rev-vdW-DF2 predicts that Al(CH3)2Cl/Al3Sc(111) (Al/Sc termination, acac precoverage 2.5 × 10¹⁴ cm⁻²) (2.03 nm² cell, acac: acetylacetonate) has a shortest bond from adsorbate Al to surface Al of 2.69 angstrom, a shortest Al-Sc distance (adsorbate Al, surface Sc) of 3.37 angstrom, a shortest Cl-Sc distance (adsorbate Cl, surface Sc) of 2.67 angstrom, an intramolecular Al–C bond length of the adsorbed species of 1.98 angstrom and an intramolecular Al–Cl bond length of the adsorbed species of 2.32 angstrom.